At the PBE+D4 level, Ga2Al3As4Sb in R3m, No. 160 (remark: doubtful: the gap is so narrow that the bands may be crossed or inverted) shows a computed direct band gap of 0.123 eV. According to PBE, a (11-20) slab of SrGeMoO6 in P312, No. 149 (10.3 Å film) has a specific surface energy of 0.59 J m⁻².